Calculated properties

compound & symmetry & system & method & M_tot(host cell + one Cu atom) − M_tot(host cell) [μB] \\
\hline
MgZn2Te3 & Cc, No. 9 & Cu interstitial defect & r2SCAN+rVV10 & 0.00 \\